Simulation summary

InO6Sr2Ta (R32, #155)
functional: DFT (r2SCAN)
density: 6.96 g/cm³
energy above competing phases: 38 meV/atom
cohesive energy: 6.04 eV/atom

CrIn2S4 (I4_1/amd, #141)
functional: DFT (r2SCAN)
density: 4.49 g/cm³
energy above competing phases: 106 meV/atom
cohesive energy: 3.61 eV/atom
states at Fermi level: 0.09 per eV per atom
lab value: CrIn2S4 (spinel, Fd-3m): density = 4.58 g/cm³ (X-ray density)

B10In2Ti7 (P-6m2, #187)
functional: DFT-PBE
density: 5.40 g/cm³
energy above competing phases: 4 meV/atom
cohesive energy: 6.37 eV/atom
states at Fermi level: 0.25 per eV per atom

Cu4S4Ti (R3m, #160)
functional: DFT-PBE
density: 4.31 g/cm³
energy above competing phases: -54 meV/atom
cohesive energy: 4.13 eV/atom

Br4Rb2Sn (Cmce, #64)
functional: r2SCAN+rVV10
density: 3.69 g/cm³
energy above competing phases: 42 meV/atom
cohesive energy: 3.06 eV/atom

Ba3ZnGa2Al3 (P-62m)
functional: DFT (r2SCAN)
density: 4.28 g/cm³
cohesive energy: 3.03 eV/atom

Ba2S6ScTa (P-3m1, #164)
functional: r2SCAN+rVV10
density: 4.73 g/cm³
energy above competing phases: 48 meV/atom
cohesive energy: 5.51 eV/atom

Al4Ca3Si2 (P-62m, #189)
functional: DFT (r2SCAN)
density: 2.25 g/cm³
energy above competing phases: 27 meV/atom
cohesive energy: 3.72 eV/atom
states at Fermi level: 0.33 per eV per atom

Li3VS4 (P-43m)
functional: r2SCAN+rVV10
density: 1.64 g/cm³
energy above competing phases: 33 meV/atom
cohesive energy: 3.99 eV/atom

MnCoGa2 (P-3m1)
functional: DFT (r2SCAN)
density: 7.45 g/cm³
cohesive energy: 3.62 eV/atom
states at Fermi level: 0.297 per eV per atom

ClN15O49Zn8 (R3, #146)
functional: r2SCAN+rVV10
density: 3.10 g/cm³
energy above competing phases: 21 meV/atom
cohesive energy: 3.70 eV/atom

Li2O9Yb8 (R-3m, #166)
functional: DFT (r2SCAN)
density: 10.55 g/cm³
energy above competing phases: 18 meV/atom
cohesive energy: 5.33 eV/atom